DFT-PBEsol gives natisite-type lithium titanium silicate a calculated band gap E$_g$ of 3.34 eV.

LDA+U predicts that HfWO5 [I4mm] has a calculated band gap E$_g$ of 1.32 eV.